DFT results

formula & symmetry & case & functional & smallest-magnitude principal component of the carbon-13 HFC tensor [MHz] & middle principal component of the carbon-13 HFC tensor (ordered by magnitude) [MHz] & A(¹³C) principal value (largest in magnitude) [MHz] & core-polarization contribution to the ¹³C isotropic hyperfine coupling constant [MHz] \\
\hline
C & Fd$\bar{3}$m & mercury at a substitutional site, charge 0, spin 1, about C2v symmetry, nucleus: C with 4 C at 1.53 to 1.58 Å, 3.8 Å from the atom with the most spin, mean of 2 alike & hybrid DFT (HSE06) & 5.52 & 5.66 & 7.32 & -0.34 \\